We ran diffusion Monte Carlo on cohesion (with LDA's fixed nodes, against r2SCAN+rVV10) on α-TeO₂ and found that its ΔE_coh (DMC − DFT) is -0.33 eV/atom.
We ran diffusion Monte Carlo on cohesion (with LDA's fixed nodes, against r2SCAN+rVV10) on Mg₅SiSb₂ [I4̄m2] and found that its ΔE_coh (DMC − DFT) is -0.22 eV/atom.
When NaMg₄As₃ [R3̄m] is calculated with diffusion Monte Carlo on cohesion (with LDA's fixed nodes, against r2SCAN), the ΔE_coh (DMC − DFT) is -0.08 eV/atom.
When TeO3 [R-3c] is calculated with diffusion Monte Carlo on cohesion (with LDA's fixed nodes, against r2SCAN), the ΔE_coh (DMC − DFT) is -0.38 eV/atom.
We ran diffusion Monte Carlo on cohesion (with LDA's fixed nodes, against r2SCAN+rVV10) on cubic antiperovskite Ca₃SbN and found that its ΔE_coh (DMC − DFT) is -0.36 eV/atom.
We ran diffusion Monte Carlo on cohesion (with LDA's fixed nodes, against r2SCAN) on MgB₂C₂ [Pnnm] and found that its ΔE_coh (DMC − DFT) is -0.12 eV/atom.
We ran diffusion Monte Carlo on cohesion (with LDA's fixed nodes, against r2SCAN) on Be₃P₂ [P4₂/nmc] and found that its ΔE_coh (DMC − DFT) is -0.31 eV/atom.
We ran diffusion Monte Carlo on cohesion (with LDA's fixed nodes, against r2SCAN) on CaMgSi [Pnma] and found that its ΔE_coh (DMC − DFT) is -0.25 eV/atom.
When antifluorite Ca₂Si is calculated with diffusion Monte Carlo on cohesion (with LDA's fixed nodes, against r2SCAN+rVV10), the ΔE_coh (DMC − DFT) is -0.40 eV/atom.
When BaZrN₂ [P4/nmm] is calculated with diffusion Monte Carlo on cohesion (with LDA's fixed nodes, against r2SCAN), the ΔE_coh (DMC − DFT) is 0.07 eV/atom.
When anti-Ruddlesden-Popper Ba₄Sb₂O is calculated with diffusion Monte Carlo on cohesion (with LDA's fixed nodes, against r2SCAN+rVV10), the ΔE_coh (DMC − DFT) is -0.34 eV/atom.
We ran diffusion Monte Carlo on cohesion (with LDA's fixed nodes, against r2SCAN) on LaHSe [P6̄m2] and found that its ΔE_coh (DMC − DFT) is 0.23 eV/atom.
We ran diffusion Monte Carlo on cohesion (with LDA's fixed nodes, against r2SCAN+rVV10) on ClOF3 [Cm] and found that its ΔE_coh (DMC − DFT) is -0.40 eV/atom.
When Na2ZrCl6 [P321] is calculated with diffusion Monte Carlo on cohesion (with LDA's fixed nodes, against r2SCAN), the ΔE_coh (DMC − DFT) is 0.10 eV/atom.
When MgBe₂As₂ [P3̄m1] is calculated with diffusion Monte Carlo on cohesion (with LDA's fixed nodes, against r2SCAN), the ΔE_coh (DMC − DFT) is -0.22 eV/atom.
When MgB₇ [Imma] is calculated with diffusion Monte Carlo on cohesion (with LDA's fixed nodes, against r2SCAN), the ΔE_coh (DMC − DFT) is -0.18 eV/atom.
When KNaMg2F6 [Fm-3m] is calculated with diffusion Monte Carlo on cohesion (with LDA's fixed nodes, against r2SCAN), the ΔE_coh (DMC − DFT) is -0.02 eV/atom.
We ran diffusion Monte Carlo on cohesion (with LDA's fixed nodes, against r2SCAN+rVV10) on B₄C [Cm] and found that its ΔE_coh (DMC − DFT) is -0.22 eV/atom.
We ran diffusion Monte Carlo on cohesion (with LDA's fixed nodes, against r2SCAN) on BeSiN₂ [Pmc2₁] and found that its ΔE_coh (DMC − DFT) is -0.04 eV/atom.
When Mg₂Al₂SbN₅ [P2₁] is calculated with diffusion Monte Carlo on cohesion (with LDA's fixed nodes, against r2SCAN+rVV10), the ΔE_coh (DMC − DFT) is -0.10 eV/atom.
When rosiaite-type CaSb₂O₆ is calculated with diffusion Monte Carlo on cohesion (with LDA's fixed nodes, against r2SCAN), the ΔE_coh (DMC − DFT) is 0.10 eV/atom.
We ran diffusion Monte Carlo on cohesion (with LDA's fixed nodes, against r2SCAN) on Be6AsP3 [C2] and found that its ΔE_coh (DMC − DFT) is -0.29 eV/atom.
We ran diffusion Monte Carlo on cohesion (with LDA's fixed nodes, against r2SCAN+rVV10) on AsSeI [P3m1] and found that its ΔE_coh (DMC − DFT) is -0.26 eV/atom.
When As₂O₅ [C2/c] is calculated with diffusion Monte Carlo on cohesion (with LDA's fixed nodes, against r2SCAN), the ΔE_coh (DMC − DFT) is 0.06 eV/atom.